Simulation summary

10^19.9 cm⁻³ Ta-doped WSe2 from growth at 1000 °C and anion share 0.6; r2SCAN (remark: in holes, at the solubility limit); log10 of the doping limit per cubic centimeter 20.96
Al-doped 4H-SiC (10^19.95 cm⁻³) grown at 1900 °C with an anion share of 1; HSE06 defect energies in mass action (remark: in holes, at the solubility limit); log10 of the doping limit per cubic centimeter 18.85